{"formula": "zirconium niobium carbide (Zr5NbC6)", "sg": "No. 12", "xc": "isotropic Eliashberg theory in r2SCAN", "superconducting transition temperature from isotropic Eliashberg theory [K]": 0.4}
{"formula": "holmium zinc antimonide (Ho2ZnSb4)", "sg": "No. 115", "xc": "isotropic Eliashberg theory in r2SCAN", "superconducting transition temperature from isotropic Eliashberg theory [K]": 0.2}